First-principles data

crystal	space group	case	method	remark	pairwise interaction energy ΔE<sub>int</sub> (positive = repulsive) [eV]
Hf3Ti3TeS5Se6	P31m	close pair	r2SCAN+D3(BJ)	-	-0.042
lanthanum zirconium silicide (LaZr<sub>7</sub>Si<sub>4</sub>)	C2	pair arrangement: intermediate	rev-vdW-DF2	doubtful: it includes the strain energy of another functional's geometry	-0.190
Cd<sub>3</sub>Hg<sub>2</sub>ZnSbSe<sub>5</sub>	Cm	long dopant–dopant distance	DFT-r2SCAN	-	0.022
Ga9TeSe5S3	P3	far pair	r2SCAN+D3(BJ)	doubtful: the reference from which the result counts may be unsound	-0.024
Ge<sub>23</sub>Se	P1	long dopant–dopant distance	GFN1-xTB (tight binding)	doubtful: the cells may differ in a second way, such as a distortion that only some of them made, so their differences needn't come from the stated change	-1.047
Bi6S11I	C2/m	close pair	HSE06+D3(BJ)	doubtful: it includes the strain energy of another functional's geometry	-1.461
silver cadmium bismuth sulfide (Ag<sub>3</sub>CdBi<sub>8</sub>S<sub>15</sub>)	P1	pair arrangement: intermediate	r2SCAN+SOC	doubtful: it includes the strain energy of another functional's geometry	0.705
Mg<sub>4</sub>Al<sub>2</sub>Ta<sub>2</sub>SeN<sub>7</sub>	P1	long dopant–dopant distance	DFT-PBEsol	-	-0.767
Pd-Pt-Al compound PdPt<sub>9</sub>Al<sub>6</sub>	Pm	long dopant–dopant distance	r2SCAN+SOC	doubtful: it includes the strain energy of another functional's geometry	-0.022
Cu<sub>4</sub>Zn<sub>2</sub>Si<sub>2</sub>TeSe<sub>7</sub>	Cc	pair arrangement: intermediate	DFT-PBEsol	-	-0.046
Li<sub>4</sub>Mn<sub>2</sub>Br<sub>7</sub>Cl	P1	close dopant pair	mBEEF	doubtful: it includes the strain energy of another functional's geometry	0.008
Hg<sub>2</sub>Zn<sub>6</sub>SeS<sub>7</sub>	P1	pair arrangement: intermediate	WC	doubtful: it includes the strain energy of another functional's geometry	0.076
Pd<sub>3</sub>Nb<sub>6</sub>S<sub>16</sub>Br<sub>2</sub>	P1	pair arrangement: intermediate	rVV10	doubtful: the reference from which the result counts may be unsound	-0.206
Y4Zn2Ge2AsN7	P1	middle pair	DFT (LDA)	doubtful: it includes the strain energy of another functional's geometry	2.415
PdW15	R-3m	close pair	DFT-PBEsol	doubtful	-0.607
Ca3Ti5SbO12	P1	far pair	DFT-HSE06	doubtful: it includes the strain energy of another functional's geometry	-0.987
Mg4NiB15	Cm	close pair	DFT-r2SCAN	doubtful: the reference from which the result counts may be unsound	-0.972
Mg<sub>2</sub>Zn<sub>6</sub>S<sub>2</sub>Te<sub>5</sub>I	Cm	long dopant–dopant distance	DFT-r2SCAN	doubtful	-0.820
Ag<sub>4</sub>Te<sub>11</sub>SI<sub>4</sub>	P1	pair arrangement: intermediate	AM05	doubtful: it includes the strain energy of another functional's geometry	-0.011
Al<sub>25</sub>Te<sub>2</sub>P<sub>27</sub>	Imm2	pair arrangement: intermediate	DFT-r2SCAN	doubtful	-0.251
hafnium scandium niobium carbide (Hf<sub>2</sub>ScNb<sub>5</sub>C<sub>8</sub>)	Cmmm	long dopant–dopant distance	HSE03	doubtful: it includes the strain energy of another functional's geometry	0.085
B<sub>24</sub>C<sub>5</sub>As	Cm	long dopant–dopant distance	DFT-PBEsol	-	-0.372
Mg11MnB4N12	Cm	close pair	SevenNet-l3i5 (machine-learned potential)	-	-1.010
lithium cobalt oxide (Li<sub>17</sub>CoO<sub>18</sub>)	C2	pair arrangement: intermediate	DFT-r2SCAN	doubtful: two programs disagree under PBEsol	-2.267
Sc-Ni-Pt-Au compound Sc<sub>9</sub>Ni<sub>3</sub>PtAu<sub>5</sub>	Cm	long dopant–dopant distance	MACE-MPA-0 (machine-learned potential)	-	-0.135
Ag-Au-Sn compound Ag<sub>11</sub>AuSn<sub>4</sub>	Pm	long dopant–dopant distance	DFT-PBEsol	-	0.018
lanthanum silver bismuth antimonide (La<sub>6</sub>Ag<sub>6</sub>BiSb<sub>5</sub>)	P321	pair arrangement: intermediate	DFT-PBEsol	-	-0.015
Ti7RhAl4C4	C2/m	close pair	DFT (LDA)	doubtful: it includes the strain energy of another functional's geometry	-0.646
Si27PC4	P1	close pair	GFN1-xTB (tight binding)	doubtful: it includes the strain energy of another functional's geometry	1.181
CdIn<sub>5</sub>Ga<sub>2</sub>As<sub>6</sub>Sb<sub>2</sub>	Cm	long dopant–dopant distance	DFT-PBEsol	doubtful	0.027
sodium mercury sulfide (NaHg<sub>5</sub>S<sub>6</sub>)	P1	long dopant–dopant distance	MS-PBEl	doubtful: it includes the strain energy of another functional's geometry	-0.521
Fe-Co-Ni compound Fe<sub>5</sub>CoNi<sub>2</sub>	P2/m	long dopant–dopant distance	DFT-HSE06	doubtful: it includes the strain energy of another functional's geometry	0.155